Calculations on LiMnRhO4 in P4122 with hybrid DFT (HSE06) yield a magnetic moment of 0.00 μB per atom. With DFT (r2SCAN), we obtain for Th3Ir2Ga2 in Immm a magnetic moment of 0.00 μB per atom. Calculations on the La-Hg compound LaHg₂ in P6₃/mmc, #194 with DFT (r2SCAN) yield a magnetic moment of 0.00 μB per atom. With r2SCAN+rVV10, we obtain for HfRu2Se6 in Pmn21 a magnetic moment of 0.00 μB per atom. Calculations on Cr₂Se₃ (chromium(III) selenide) in C2/c, #15 with r2SCAN+rVV10 (remark: the magnetic order is undecided) yield a magnetic moment of 1.20 μB per atom. With r2SCAN+U+rVV10, we obtain for the cobalt tantalum oxide CoTa₂O₇ in P2₁/m, #11 a magnetic moment of 0.00 μB per atom. With r2SCAN+rVV10, we obtain for Ag4PtSe3 in P21/c a magnetic moment of 0.00 μB per atom. Calculations on ZnSnSbAs in R3m with r2SCAN+rVV10 yield a magnetic moment of 0.00 μB per atom. With DFT (r2SCAN), we obtain for the copper beryllium oxide Cu₂Be₂O₅ in P2₁, #4 (remark: the magnetic order is undecided) a magnetic moment of 0.00 μB per atom. Calculations on the barium hafnium selenide Ba₃HfSe₅ in P6₃/mcm, #193 with DFT (r2SCAN) yield a magnetic moment of 0.00 μB per atom. Calculations on Y2RuO6 in C2/c with DFT (r2SCAN) yield a magnetic moment of 0.00 μB per atom. With DFT (r2SCAN), we obtain for the indium boride InB in Immm, #71 a magnetic moment of 0.00 μB per atom. Calculations on Cu₃Nb₂N₃S in Cmcm, #63 with r2SCAN+rVV10 yield a magnetic moment of 0.00 μB per atom. Calculations on K2HgSnTe4 in I-42m with r2SCAN+rVV10 yield a magnetic moment of 0.00 μB per atom. Calculations on the manganese molybdenum oxide Mn₂MoO₆ in P1̄, #2 with r2SCAN+U (remark: the magnetic order is undecided) yield a magnetic moment of 0.28 μB per atom. Calculations on the lithium vanadium molybdenum nitride LiV₂Mo₄N₈ in Cmcm, #63 with DFT (PBEsol) yield a magnetic moment of 0.00 μB per atom.